1. Y₂IrAuGa₄ in Amm2, #38, 193Ir Mössbauer spectrum: r²SCAN iridium isomer shift referenced to metallic iridium 0.04 mm/s
2. Zr₄IrGa in I422, #97, 193Ir Mössbauer spectrum: r²SCAN iridium isomer shift referenced to metallic iridium 2.19 mm/s